Calculated properties

IrFeBiO₆ (P3̄1c, #163) was studied in r²SCAN+U, where its mean Bader charge (Bi) equals 2.36 e, its mean Bader charge (Fe) equals 1.95 e, its mean Bader charge (Ir) equals 1.96 e and its mean Bader charge (O) equals -1.04 e.
Within r²SCAN+rVV10, La6SnAs2Se3 (C2/m) is found to have a mean Bader charge (La) of 1.60 e, a mean Bader charge (Sn) of -1.74 e, a mean Bader charge (As) of -1.77 e and a mean Bader charge (Se) of -1.43 e.